DFT results

r²SCAN-L run on Al3Ni2Sc [P6_3/mmc], Ni-site Cu (Cu_Ni), site fraction 1/16 (remark: doubtful: it includes the strain energy of another functional's geometry) finished: substitution energy E_sub = 0.89 eV
DFT-r2SCAN run on ordered Mg0.5Zn0.5Pd [I4/mmm], neutral Pd vacancy (V_Pd), 32 atoms/cell finished: mean outward displacement of first-shell atoms from the defect site = -0.027 angstrom, largest displacement magnitude among host-lattice atoms = 0.116 angstrom